Computed values

With HSE06, we obtain for TiCo2IrSi5 (P3m1) (+1% biaxial strain in the (0001) plane, other dimensions held) a theoretical band gap of 0.0 eV. With HSE06+D3, we obtain for C₁₆H₄Cl₄N₄ (P1̄) a theoretical band gap of 2.4 eV. With r2SCAN+D3(BJ), we obtain for iodine pentafluoride (Cmc2₁) (+1% biaxial strain in the (001) plane) a theoretical band gap of 5.3 eV. With LDA, we obtain for Ta₄Ti₅ (I4/mmm) a theoretical band gap of 0.0 eV. Calculations on SiO2 (P21/c) (-2% biaxial strain in the (001) plane) with PBEsol0 yield a theoretical band gap of 8.3 eV. When unstrained SiO2 (phase not stated) is measured, the band gap is 9.0 eV (300 K). With BLYP, we obtain for hafnium(IV) nitride (C2/m) a theoretical band gap of 1.1 eV. In experiments on Hf3N4 (cubic Th3P4 type, I-43d), the band gap is 1.8 eV (nearly direct; spectroscopy combined with theory, soft X-ray spectroscopy). With r2SCANh, we obtain for Cd₆S₅Te (R3) (-0.5% uniaxial strain along [1-100]) a theoretical band gap of 1.9 eV. With GW (G0W0 from HSE06), we obtain for LiLa2AuO2Te2 (P-4m2) (on the lattice of LiLa2AuO2Se2) a theoretical band gap of 2.5 eV. With HSE06, we obtain for Ba2Pt3CuSn4 (P-4m2) (+4.5% uniaxial strain along [001], other dimensions held) a theoretical band gap of 0.0 eV. Calculations on Na₂Ba₂UO₂S₄ (P1̄) (+3.6% uniaxial strain along [001]) with PBEsol yield a theoretical band gap of 1.3 eV. Calculations on NbPt₃ (I4/mmm) (+1.2% biaxial strain in the (001) plane) with r²SCAN yield a theoretical band gap of 0.0 eV. With PBEsol, we obtain for Pt₄In₃Ge (I4/mmm) a theoretical band gap of 0.0 eV. With PBEsol, we obtain for La₄Os₄AlGa (C2) a theoretical band gap of 0.0 eV. With vdW-DF, we obtain for Ga2Al4N5P (P3m1) a theoretical band gap of 0.0 eV. With PBEsol, we obtain for germanium (P4₃2₁2) (+1% biaxial strain in the (001) plane, other dimensions held) a theoretical band gap of 0.3 eV. Calculations on NaCrSe₂ (P3̄m1) (at 1.5 GPa) with HSE06 yield a theoretical band gap of 1.5 eV.